Mg3Ni3MnO8 (space group R-3m) / r²SCAN+U / magnetic polarization J 0.24 T
CaAg5F8 (space group I-4) / r²SCAN / magnetic polarization J 0.062 T
Mo6FeRh3N2 (space group P21) / r²SCAN / magnetic polarization J 0.29 T / degree of spin polarisation at the Fermi energy -5 %
YWFe6Co5 (space group Imm2) / r²SCAN / magnetic polarization J 1.61 T / degree of spin polarisation at the Fermi energy -47 %
La4AuTeSe2 (space group P2/m) / r²SCAN+rVV10 / magnetic polarization J 0.014 T / degree of spin polarisation at the Fermi energy -6 %
HgIn2PaBr6 (space group C2) / r²SCAN+rVV10 / magnetic polarization J 0.036 T
KAmGeS4 (space group P21) / r²SCAN+rVV10 / magnetic polarization J 0.39 T
Y2Fe9Al8 (space group R-3m) / r²SCAN / magnetic polarization J 0.76 T / degree of spin polarisation at the Fermi energy 7 %
Mg2CoGa3 (space group P63/mmc) / r²SCAN / magnetic polarization J 0.050 T / degree of spin polarisation at the Fermi energy -37 %
Rh2AsO6 (space group P42/mnm) / r²SCAN / magnetic polarization J 0.13 T / degree of spin polarisation at the Fermi energy -47 %
CaPuGe2O7 (space group C2) / r²SCAN+U / magnetic polarization J 0.29 T
K2Cu(CO3)2 (space group Fdd2) / r²SCAN / magnetic polarization J 0.076 T